Calculated properties

* (110)-oriented bct Sn surface (I4/mmm), 20.1 Å thick: DFT (PBEsol) WF 4.08 eV; vs experiment: Sn (β (white), I41/amd): work function 4.42 eV (photoelectric)